First-principles data

1. atomic H adsorbed on Mo(110) precovered with 1.1 PhMe per nm², slab area 1.75 × 10⁻¹⁴ cm² per cell: RPBE//rev-vdW-DF2 (remark: the same calculation in rev-vdW-DF2 missed its lab check on clean surfaces; the clean surface's cell may differ in width) adsorption energy relative to that on the clean surface (positive = destabilized) 0.00 eV
2. HCOOH adsorbed on the Rh(211) surface with 1.7 preadsorbed acetylacetonate ligands per nm², 1.78 nm² cell, acac: acetylacetonate: r²SCAN+rVV10//rev-vdW-DF2 (remark: the same calculation in rev-vdW-DF2 missed its lab check on clean surfaces; the slab's lower magnetic state isn't used; the clean surface's cell may differ in width) adsorption energy relative to that on the clean surface (positive = destabilized) 0.05 eV
3. AlH(CH3)2 adsorbed on Al-terminated γ-TiAl(110) precovered with 3.7 CH3CH(CH3)O per nm², slab area 1.37 × 10⁻¹⁴ cm² per cell: rev-vdW-DF2 (remark: this method missed its lab check on clean surfaces; an adsorbed state may be short-lived; the search may have missed a lower arrangement of the layer; it binds differently on the clean surface) adsorption energy relative to that on the clean surface (positive = destabilized) 0.19 eV
4. CH3 adsorbed on Al-terminated RuAl(100) precovered with 2.5 Me-amd per nm², 1.61 nm² cell, Me-amd: N,N'-dimethylacetamidinate: RPBE//rev-vdW-DF2 (remark: the same calculation in rev-vdW-DF2 missed its lab check on clean surfaces; the clean surface's cell may differ in width) adsorption energy relative to that on the clean surface (positive = destabilized) 0.32 eV
5. Co(CH2CHCH2)(CO)3 on the Co/Si-terminated (100) surface of CoSi at an initial CH3 coverage of 5.1 nm⁻², slab area 1.56 × 10⁻¹⁴ cm² per cell: optB88-vdW//rev-vdW-DF2 (remark: the same calculation in rev-vdW-DF2 missed its lab check on clean surfaces; an adsorbed state may be short-lived) adsorption energy relative to that on the clean surface (positive = destabilized) 0.55 eV
6. Al(CH3CH(CH2)CH3)3 adsorbed on Al/Ni-terminated NiAl(110) precovered with 6.1 Cl per nm², slab area 1.64 × 10⁻¹⁴ cm² per cell: r²SCAN+rVV10//rev-vdW-DF2 (remark: the same calculation in rev-vdW-DF2 missed its lab check on clean surfaces; the layer rearranges into a higher form than its reference, and a lower one may exist; an adsorbed state may be short-lived; it may split as it lands; the search may have missed a lower arrangement of the layer; it binds differently on the clean surface) adsorption energy relative to that on the clean surface (positive = destabilized) 0.38 eV
7. HCHO* on dmbd-precovered Ru(0001) (1.3 dmbd/nm²), 1.59 nm² cell, dmbd: 2,3-dimethylbutadiene: rev-vdW-DF2 (remark: this method missed its lab check on clean surfaces; the clean surface's cell may differ in width) adsorption energy relative to that on the clean surface (positive = destabilized) -0.08 eV
8. Ir(C2H4)2Cp adsorbed on Ir(111) precovered with 5.6 NH per nm², slab area 1.61 × 10⁻¹⁴ cm² per cell: optB88-vdW//rev-vdW-DF2 (remark: the same calculation in rev-vdW-DF2 missed its lab check on clean surfaces; the search may have missed a lower arrangement of the layer; it binds differently on the clean surface) adsorption energy relative to that on the clean surface (positive = destabilized) 0.03 eV
9. atomic I adsorbed on Si-terminated CoSi2(111) precovered with 1.3 iPr-amd per nm², 1.49 nm² cell, iPr-amd: N,N'-diisopropylacetamidinate: optB88-vdW//rev-vdW-DF2 (remark: the same calculation in rev-vdW-DF2 missed its lab check on clean surfaces; the clean surface's cell may differ in width) adsorption energy relative to that on the clean surface (positive = destabilized) -0.09 eV